Calculated properties

K5HCl4 in R-3m, rhombohedral
functional: DFT (PBEsol)
mean electron mass: 0.46 m_e

Na2Li4Ac2BiSb3 in Cm, monoclinic
functional: DFT (PBEsol)
remark: doubtful
mean electron mass: 0.32 m_e

Ba2BiO3F in P4/nmm, tetragonal
functional: DFT (r2SCAN)
mean electron mass: 0.65 m_e

Pb3BeS4 in P4/mmm, tetragonal
functional: DFT (r2SCAN)
mean electron mass: 0.48 m_e

Tl2O in R-3m, rhombohedral
functional: DFT (LDA)
remark: doubtful: the gap is so narrow that the bands may be inverted
mean electron mass: 0.11 m_e

Kr in Fm-3m, cubic
functional: HISS
mean electron mass: 0.52 m_e
observed: Kr (solid, Fm-3m): electron mass = 0.5 m_e (from Wannier series of methyl iodide impurity, impurity absorption spectra)

BaPb3S4 in Cmmm, orthorhombic
functional: DFT (r2SCAN)
remark: doubtful
mean electron mass: 0.20 m_e

AgAlS2 in Pna2_1, orthorhombic, +1.5% uniaxial strain along [001]
functional: DFT (PBEsol)
mean electron mass: 0.21 m_e

Cs4Se2TeS3 in Cc, P1 order with 62% unlike pairs
functional: DFT (PBEsol)
mean electron mass: 0.54 m_e

Ga2SiSe in I-42d, tetragonal
functional: DFT (PBEsol)
remark: doubtful
mean electron mass: 0.07 m_e

RbRhSe2 in R-3m
functional: DFT (LDA)
mean electron mass: 0.25 m_e

Ca3SeO6 in R-3, rhombohedral
functional: DFT (PBEsol)
mean electron mass: 0.67 m_e

β-GaS in P63/mmc, +6.75% shear strain between [11-20] and [1-100]
functional: r2SCAN+D3(BJ)
mean electron mass: 0.45 m_e

Cd3Hg5O8 in P1, triclinic, at 4 GPa
functional: r2SCAN+D3(BJ)
mean electron mass: 1.60 m_e

BaSiO3 in Pm-3m, on the lattice of SrSiO3
functional: WC
mean electron mass: 0.32 m_e

Na2ZnTiTe4 in I-4, tetragonal
functional: hybrid DFT (HSE06)
mean electron mass: 0.64 m_e

MgHgTe2 in Pmn21, +0.75% uniaxial strain along [010]
functional: vdW-DF2
mean electron mass: 0.06 m_e

Cd3GeO4 in P1, triclinic
functional: DFT (r2SCAN)
mean electron mass: 0.33 m_e

In3Sc2N5 in C2/m, monoclinic, +1% uniaxial strain along [001]
functional: DFT (LDA)
mean electron mass: 0.18 m_e

Rb2MgF2I2 in I4/mmm
functional: OFR2
mean electron mass: 0.40 m_e

PbHgS2 in P3m1, trigonal, at 2 GPa
functional: DFT (PBEsol)
mean electron mass: 0.34 m_e

BaZnGe2O6 in R-3, rhombohedral, on the lattice of SrZnGe2O6
functional: DFT (r2SCAN)
mean electron mass: 0.39 m_e

double perovskite Sr2AlNbO6, -3% biaxial strain in the (001) plane
functional: AM05
mean electron mass: 0.81 m_e

C8H9NOTe in P-1, triclinic, at 1.5 GPa
functional: r2SCAN+D3(BJ)
mean electron mass: 2.38 m_e